Within PBEsol, ordered Ge0.5Si0.5O2 (C222_1) (+1% uniaxial strain parallel to [001]) is found to have a longest O bond length in the first coordination shell of 1.742 Å and an average strain perpendicular to the loading direction of -0.030 %.
lanthanum yttrium lutetium oxide (La2YLuO6) (P2_1/c) (+1% equibiaxial strain in (001)) was studied in PBE, where its longest O bond length in the first coordination shell equals 2.555 Å and its relative change in the (001) interplanar spacing equals -1.000 %.
barium titanium tin oxide (Ba3Ti2SnO9) (Cmm2) was studied in r²SCAN, where its longest O bond length in the first coordination shell equals 2.075 Å.
Within PBE, W2V4RuTiO20 (Pm) (+2.4% uniaxial strain parallel to [001]) is found to have a longest O bond length in the first coordination shell of 2.041 Å and an average strain perpendicular to the loading direction of -0.602 %.
TiBaO2S (Pm) (-2.4% uniaxial strain parallel to [010]) was studied in PBE, where its longest O bond length in the first coordination shell equals 1.936 Å and its average strain perpendicular to the loading direction equals 1.122 %.
Within r²SCAN, hafnium zirconium titanium oxide (HfZr2TiO8) (Cmm2) is found to have a longest O bond length in the first coordination shell of 2.117 Å.
lead zirconium hafnium oxide (Pb2ZrHfO6) (Pmm2) (+1.6% uniaxial strain parallel to [001]) was studied in PBE, where its longest O bond length in the first coordination shell equals 2.110 Å and its average strain perpendicular to the loading direction equals -0.443 %.
Ga3AlO6 (Cm) (-1.5% biaxial strain in the (001) plane) was studied in PBEsol, where its longest O bond length in the first coordination shell equals 2.043 Å and its relative change in the (001) interplanar spacing equals 1.030 %.